Simulation summary

VWO<sub>4</sub> [I4<sub>1</sub>md, no. 109] / r2SCAN / electronic density of states near the Fermi level (within about 0.4 eV) 0.357 states/eV per atom